At the r2SCAN+rVV10 level, NbNi2Si2 (I4/mmm) shows an electronic density of states near the Fermi level (within about 0.2 eV) of 0.545 states/eV per atom.

According to AM05, ZrNb3C4 (Pmmm) has an electronic density of states near the Fermi level (within about 0.2 eV) of 0.356 states/eV per atom.

At the LDA level, PtTi$_3$ (Pm$\bar{3}$n, no. 223) (shear strain of +3% between the [001] and [110] directions) shows an electronic density of states near the Fermi level (within about 0.2 eV) of 1.264 states/eV per atom.

At the MS-B86bl level, InCu$_2$ (Cmcm, no. 63) (P = 8 GPa) shows an electronic density of states near the Fermi level (within about 0.2 eV) of 0.263 states/eV per atom.

At the r2SCAN level, MgIrGa (I4mm) shows an electronic density of states near the Fermi level (within about 0.2 eV) of 0.355 states/eV per atom and a ⟨v$_F$⟩ of 3.365 10⁵ m/s.

At the PBEsol level, ZnZrMg (P4/nmm, no. 129) shows an electronic density of states near the Fermi level (within about 0.2 eV) of 0.560 states/eV per atom.

According to TASK, aluminium monotelluride (AlTe) (F$\bar{4}$3m, no. 216) has an electronic density of states near the Fermi level (within about 0.2 eV) of 1.070 states/eV per atom and a ⟨v$_F$⟩ of 4.578 10⁵ m/s.

At the r2SCAN level, WMoGeSi3 (Cm) shows an electronic density of states near the Fermi level (within about 0.2 eV) of 0.075 states/eV per atom, an intraband plasma frequency ω$_p$ (isotropic average) of 2.488 eV and a product of resistivity and electron mean free path, averaged over directions of 54.55 10⁻¹⁶ Ω m².

At the r2SCAN level, Sn$_2$AsSe (R$\bar{3}$m, no. 166) (at the lattice parameters of Sn$_2$AsTe) shows an electronic density of states near the Fermi level (within about 0.2 eV) of 0.577 states/eV per atom.

According to r2SCAN, AuTa (P4/nmm, no. 129) has an electronic density of states near the Fermi level (within about 0.2 eV) of 0.706 states/eV per atom and a ⟨v$_F$⟩ of 5.526 10⁵ m/s.

At the r2SCAN level, BiAlNb$_6$ (Pm$\bar{3}$, no. 200) (at the lattice parameters of Nb$_6$InBi) shows an electronic density of states near the Fermi level (within about 0.2 eV) of 1.289 states/eV per atom.

According to BEEF-vdW, TiAl3-type Ga$_3$Nb has an electronic density of states near the Fermi level (within about 0.2 eV) of 0.158 states/eV per atom, a ⟨v$_F$⟩ of 3.380 10⁵ m/s, an intraband plasma frequency ω$_p$ (isotropic average) of 2.249 eV, a bare in-plane plasma frequency ω$_p$,ab of 2.204 eV, a Drude plasma frequency for light polarized along c of 2.336 eV and a product of resistivity and electron mean free path, averaged over directions of 46.03 10⁻¹⁶ Ω m².

According to PBEsol, Ga$_4$BP$_4$Sb (R3m, no. 160) (P = 6 GPa) has an electronic density of states near the Fermi level (within about 0.2 eV) of 0.121 states/eV per atom.

At the r2SCAN level, B2 ruthenium monoaluminide (Pm$\bar{3}$m, no. 221) (shear strain of +4.5% between the [001] and [110] directions) shows an electronic density of states near the Fermi level (within about 0.2 eV) of 0.755 states/eV per atom, a ⟨v$_F$⟩ of 5.770 10⁵ m/s, a ΔE vs. the undeformed cell of 11.33 meV atom⁻¹ and a τ$_{shear}$ of 6.120 GPa.

According to SG4, Hf2ZrRh (P4/mmm) (-0.8% uniaxial strain along [110]) has an electronic density of states near the Fermi level (within about 0.2 eV) of 0.900 states/eV per atom, a ⟨v$_F$⟩ of 3.555 10⁵ m/s, a ΔE vs. the undeformed cell of 0.574 meV atom⁻¹ and an applied uniaxial stress (σ > 0 for tension) of -1.114 GPa.

According to GAM, VPt3 (Pm-3m) (+3% uniaxial strain along [001], other dimensions held) has an electronic density of states near the Fermi level (within about 0.2 eV) of 1.283 states/eV per atom, a ⟨v$_F$⟩ of 2.139 10⁵ m/s, a spin polarisation near the Fermi level of 75.79 %, a largest single-site spin moment (m$_{max}$) of 1.654 μB, a ΔE vs. the undeformed cell of 10.85 meV atom⁻¹ and an applied uniaxial stress (σ > 0 for tension) of 7.951 GPa. As measured, unstrained VPt3 (phase not stated) has an ordered moment of 1 μB (for V, 1.7 K, atomically ordered).

At the LDA level, Zr$_4$CN$_3$ (Cmmm, no. 65) shows an electronic density of states near the Fermi level (within about 0.2 eV) of 0.289 states/eV per atom.

According to r2SCAN+rVV10, MoNbN (P4/nmm, no. 129) ((001) in-plane biaxial strain of +2%, no out-of-plane cell relaxation) has an electronic density of states near the Fermi level (within about 0.2 eV) of 0.327 states/eV per atom, a ΔE vs. the undeformed cell of 22.66 meV atom⁻¹ and an average in-plane stress (tensile positive) of 14.03 GPa.

According to r2SCAN, AlHfTi$_6$ (P$\bar{6}$m2, no. 187) ((0001) in-plane biaxial strain of +1%, no out-of-plane cell relaxation) has an electronic density of states near the Fermi level (within about 0.2 eV) of 0.830 states/eV per atom, a ΔE vs. the undeformed cell of 3.016 meV atom⁻¹ and an average in-plane stress (tensile positive) of 2.605 GPa.

At the r2SCAN level, InCu$_6$Cd (P$\bar{6}$m2, no. 187) (remark: doubtful) shows an electronic density of states near the Fermi level (within about 0.2 eV) of 0.304 states/eV per atom.

According to vdW-DF-cx, TiAl3-type InPd$_3$ (I4/mmm, no. 139) has an electronic density of states near the Fermi level (within about 0.2 eV) of 0.426 states/eV per atom and a ⟨v$_F$⟩ of 6.179 10⁵ m/s.

At the rSCAN level, Sc$_2$Si$_3$ (Imm2, no. 44) shows an electronic density of states near the Fermi level (within about 0.2 eV) of 0.349 states/eV per atom.

At the HSE06 level, AgFrF$_5$ (C2/m, no. 12) (-1% (010) biaxial strain) shows an electronic density of states near the Fermi level (within about 0.2 eV) of 0.060 states/eV per atom.

According to rev-vdW-DF2, MoTa$_3$Si$_2$C$_2$ (P3m1, no. 156) has an electronic density of states near the Fermi level (within about 0.2 eV) of 0.332 states/eV per atom.